Computed values

Crystal  Case  Functional  Heat of solution of barium on the scandium sublattice [eV]  ΔH_sol(Ba on Sc site) at saturation [eV]  ΔV per Ba-for-Sc substitution [Å3]  Ba–vacancy binding energy for Ba on the Sc site [eV]
AuCu3-type ScIn3  single barium impurity atom  r²SCAN  -0.71  1.56  29.0  -0.05